Computed values

| Crystal | Case | Functional | Remark | Result |
|---|---|---|---|---|
| clean W(110) | reaction [C6H6N]* + WF6 → F* + [C6H6N]WF5* at a full inhibitor layer of aniline (bound by aniline → C6H6N* + ½ H2; 2.7 per nm²), simulation cell cross-section 1.48 nm² | r²SCAN+rVV10 | not checked against measurements; from a constrained structure, not a true saddle | ΔE‡ relative to the separated reactants 0.01 eV |
| TiN(100) (clean surface) | reaction C3H7O* + H2 → iPrOH + H* at a full inhibitor layer of isopropanol (bound by iPrOH → C3H7O* + ½ H2; 5.0 per nm²), lateral cell area 1.78 nm², under 10 Pa of gas | transition-state theory on r²SCAN+rVV10 | this method missed its lab check on layers' densities and losses; the reference surface relaxed to a lower form | Arrhenius activation energy for desorption of the gaseous product at 250 °C 1.02 eV; log10 of the frequency factor for desorption of the gaseous product in s⁻¹ at 250 °C 18.6; log10(k_des/s⁻¹) of the gaseous product at 250 °C 8.7; log10 of the reaction probability per impingement at T = 250 °C -14.3 |
| OH-terminated amorphous HfO2 (6.7 OH nm⁻²) | reaction O-H* + Hf(MeCp)2Me(OMe) → O-Hf(MeCp)2Me* + MeOH (Hf(MeCp)2Me(OMe) = methoxo(methyl)bis(methylcyclopentadienyl)hafnium) at a full inhibitor layer of ethanol (bound by EtOH + OH* → C2H5O* + H2O; 5.9 per nm²), simulation cell cross-section 1.19 nm² | rev-vdW-DF2//r²SCAN+rVV10 | not checked against measurements; a surface atom is drawn up, over an unknown barrier; one patch of a glass that a learned potential made | energy change of reaction from isolated reactants to adsorbed products 1.40 eV |
| bare Ru(0001) | reaction Ru(tmm)(CO)3 → Ru(tmm)(CO)2* + CO* (Ru(tmm)(CO)3 = tricarbonyl(trimethylenemethane)ruthenium) at a full inhibitor layer of 1-octanethiol (bound by OctSH → C8H17S* + ½ H2; 5.7 per nm²), less one molecule per cell,, 1.57 nm² cell | r²SCAN+rVV10 | not checked against measurements; the inhibitors move aside, over an unknown barrier; the reference layer relaxed to a lower form | energy change of reaction from isolated reactants to adsorbed products -1.39 eV |
| clean Cu(110) | reaction MoO2Cl2 → MoO2Cl* + Cl* at a full inhibitor layer of (dimethylamino)trimethylsilane (bound by SiMe3(NMe2) → SiC5H14N* + ½ H2; 1.9 per nm²), simulation cell cross-section 1.08 nm² | optB88-vdW//r²SCAN+rVV10 | not checked against measurements; the top may be a constrained point on the way into the layer | ΔE‡ relative to the separated reactants 0.05 eV |
| OH-terminated amorphous SiO2 (4.1 OH nm⁻²) | Mo(CO)6 adsorbed on a full inhibitor layer of (dimethylamino)dimethyl(octyl)silane (bound by SiMe2(nOct)(NMe2) + H* → SiC10H23* + C2H7N; 2.8 per nm²), simulation cell cross-section 1.45 nm² | r²SCAN+rVV10 | one patch of a glass that a learned potential made; the slab has a lower form | nearest-neighbor distance from the molecule's O to inhibitor H 2.64 Å; precursor Mo height above the top non-hydrogen atom of the undisturbed layer -2.3 Å; net Bader charge on the adsorbed molecule -0.05 e |